Computed values

With r²SCAN, we obtain for a neutral In vacancy defect (Vac_In) in Sc₂In₂GaN₅ in R3̄m (30-atom supercell, referenced to the pure elements) a formation energy of 5.09 eV. With r²SCAN, we obtain for the (100) face of Lu₂Ni₂In in P4/mbm (thickness t = 3.6 Å) a work function of 3.00 eV. With r2SCAN+rVV10, we obtain for Ge on the Al site (Ge_Al) in Rh₂PtAl in I4̄m2 (substitution level 1/8) a density of states within about 0.4 eV of the Fermi level of 0.967 states/eV per atom. With LDA, we obtain for Zn on the Ga site (Zn_Ga) (site 1 of 3) in Ga₃Al₅P₇As in R3m (substitution level 1/9) a computed widest gap near the Fermi level of 1.112 eV and a computed gap between filled and empty levels of 0.000 eV. Calculations on the (010) face of dimagnesium tricarbide (Mg₂C₃) in C2/m (thickness t = 9.3 Å) with HSE03 (remark: doubtful: it includes the strain energy of another functional's geometry) yield a surface energy of 0.72 J/m2. Calculations on a neutral native Fr interstitial (Frᵢ) in Fr₂HCl in R3̄m (28-atom supercell, referenced to the pure elements) with r²SCAN yield a formation energy of 2.31 eV. With HSE06, we obtain for As on the Sb site (As_Sb) (site 1 of 3) in ordered AlP₀.₅Sb₀.₅ in Cm (11.1% As-doped) a lattice constant a of 13.56 Å, a lattice constant b of 4.091 Å, a lattice constant c of 11.57 Å, a mean distance from the doped site to its 4 nearest neighbours of 2.467 Å and a change in volume per atom of -1.375 %. Calculations on a neutral Ti antisite on the Ir site (Ti_Ir) (8-fold site) in MgTi₂FeIr₂Ga₂ in P4̄m2 (32-atom supercell, referenced to the pure elements) with PBEsol yield a formation energy of 2.27 eV. Calculations on the (110) face of Nb₃Rh in Fm3̄m (thickness t = 4.5 Å) with PBEsol+DMFT yield a largest lasting moment of a d shell in the paramagnet of 0.122 μB, a largest instantaneous moment of a d shell of 1.756 μB and a mass enhancement of the quasiparticles of 1.136. With r²SCAN, we obtain for ordered BaS₀.₂₅Se₀.₇₅ in R3̄m a computed widest gap near the Fermi level of 2.397 eV and a computed gap between filled and empty levels of 2.397 eV. Calculations on the (101̄0) face of Mg₃Ir₂CuIn₃ in P6̄2m (thickness t = 19.8 Å) with PBEsol (remark: doubtful) yield a density of states within about 0.2 eV of the Fermi level of 0.411 states/eV per atom. Calculations on a neutral Y vacancy defect (Vac_Y) (site 1 of 2) in Y₃TaPt₁₂ in P4/mmm (32-atom supercell, referenced to the pure elements) with r²SCAN yield a formation energy of 5.90 eV. With optB88-vdW, we obtain for Au₃InBi₂ in Cmcm (remark: doubtful: it includes the strain energy of another functional's geometry) a formation energy of -0.01 eV/atom. With PBEsol, we obtain for the (010) face of HfZrVN₃ in Imm2 (thickness t = 6.7 Å) a magnetic moment of 0.01 μB/atom. Calculations on Cr₄AgZnTe₅Se₃ in Cm with HSE06 yield a computed band gap of 0.00 eV. With PBEsol, we obtain for Ti₂AgAl₃ in P3m1 (remark: without LO-TO splitting) a highest zone-center phonon of 329 cm-1.